Within PBEsol, Co substituting for Ni at the Σ5 (310)[001] symmetric tilt grain boundary in CsCl-type NiAl (1.29 solute atoms per nm²) (remark: the solute's site lies off the boundary plane; the functionals differ on the solute's moment) is found to have a μ(Co solute) of 0.00 μ_B.
Within PBEsol, Co substituting for Al at the (211) twin boundary in θ-CuAl2 (solute coverage 1.36 atoms/nm²) (remark: may include another fault beside the boundary; the functionals differ on the solute's moment) is found to have a μ(Co solute) of 0.00 μ_B.
intergranular Co in hcp Ru (Σ7 (0001) twist boundary) (solute in place of Ru, solute density per area 0.75 nm⁻²) was studied in PBEsol, where its μ(Co solute) equals 0.68 μ_B.
Co at the Σ13 (510)[001] symmetric tilt grain boundary in fcc Cu (substituting for Cu, 3.07 solute atoms per nm²) was studied in PBEsol, where its μ(Co solute) equals 1.67 μ_B.